DFT results

[r2SCAN] Ge₃Si₂ (#166): calculated lowest direct band-gap energy E_dir = 0.975 eV
[PET-OMat-S (machine-learned potential)] W₃Si₄ (#139): mean atomic volume = 14.0 Å³ per atom
[PBEsol] AgHg2InSe4 (I-42m), -1% biaxial strain in the (001) plane (remark: without LO-TO splitting): highest-frequency Γ mode without LO–TO splitting = 200 cm^-1
[r2SCAN] ZrCrAu₈ (#83) (remark: without LO-TO splitting): highest-frequency Γ mode without LO–TO splitting = 178 cm^-1
[PET-OMAD-S (machine-learned potential)] SnGeP2 (I-42d) (remark: without LO-TO splitting): highest-frequency Γ mode without LO–TO splitting = 345 cm^-1
[HSE06] L12 Fe₃Pt (#221), ε_biax = -2.4% in the (110) plane: minimum optical phonon frequency ω_min at the Γ point (imaginary modes negative) = 89.49 cm^-1
[r2SCAN] V₂B₃ (#63), +2% strain applied along the [100] axis: electronic density of states near the Fermi level (within about 0.2 eV) = 0.392 states/eV per atom, strain energy per atom = 4.686 meV atom⁻¹, tension-positive uniaxial stress = 8.916 GPa
[r2SCAN] Ta3Sc2Zn (P4/mmm): electronic density of states near the Fermi level (within about 0.2 eV) = 0.891 states/eV per atom
[r2SCAN] Gd₅YAg₄Al₂ (#139): magnetization M = 3.08 μ_B/atom
[PBEsol] ScAsS₃Se (#1), using the GaAsS₃Se cell parameters: calculated band gap E_g = 1.05 eV
[CHGNet 0.3.0 (machine-learned potential)] LiTlCl₂ (#63), ε_biax = +1.5% in the (010) plane: strain energy per atom = 0.520 meV atom⁻¹, average of the two in-plane principal stresses (tension taken as positive) = 0.190 GPa
[EAM (force field)] TiTa₂W₃ (#10): mean atomic volume = 16.8 Å³ per atom
[LDA] CdCuTeF (P4/nmm): electronic density of states near the Fermi level (within about 0.2 eV) = 0.243 states/eV per atom
[r2SCAN] η-Mn3N2 (I4/mmm), +3% biaxial strain in the (001) plane: cell parameter a = 3.051 Å, D_calc = 5.753 g/cm^3, average distance from each atom to its closest neighbor = 1.979 Å, minimum first-shell distance around Mn = 1.922 Å, longest Mn–neighbour distance in the first coordination sphere = 2.158 Å; vs experimental value: unstrained Mn3N2 (I4/mmm): a = 2.977, c = 12.265 Å (powder, XRD Rietveld refinement)
[HSE06] Ca₄Au (#221): ΔE_f = -0.28 eV/atom
[LDA] GST124 (#160): minimum optical phonon frequency ω_min at the Γ point (imaginary modes negative) = 39.30 cm^-1
[PET-OMAD-S (machine-learned potential)] TiVC (#8) (remark: without LO-TO splitting): highest-frequency Γ mode without LO–TO splitting = 700 cm^-1
[LDA] GaSi₃C₃N (#6) (remark: doubtful: it includes the strain energy of another functional's geometry): ΔE_f = -0.39 eV/atom
[DD-r²SCANH] hafnium germanate (#65), at a pressure of 10 GPa: calculated band gap E_g = 4.45 eV
[PET-OMAD-S (machine-learned potential)] AgPdSn (R-3m): G_H = 18.26 GPa, modulus of elasticity (Hill average) = 51.00 GPa, elastic tensor component C11 = 114.6 GPa, elastic tensor component C12 = 83.40 GPa, elastic tensor component C13 = 50.79 GPa, elastic tensor component C33 = 140.9 GPa
[HSE06] Zr₃ZnC (#221): electronic density of states near the Fermi level (within about 0.2 eV) = 0.390 states/eV per atom, G_H = 103.9 GPa, modulus of elasticity (Hill average) = 250.4 GPa, elastic tensor component C11 = 319.0 GPa, elastic tensor component C12 = 52.63 GPa, elastic tensor component C44 = 87.94 GPa
[r²SCAN+D3(BJ)] Ti₂WMoS₂Se₆ (#25), ε_biax = -1% in the (010) plane: minimum optical phonon frequency ω_min at the Γ point (imaginary modes negative) = 22.57 cm^-1
[r2SCAN] IrRh₇ (#225): electronic density of states near the Fermi level (within about 0.2 eV) = 1.266 states/eV per atom
[rVV10] Y₄CNS₂ (#10): electronic density of states near the Fermi level (within about 0.2 eV) = 0.226 states/eV per atom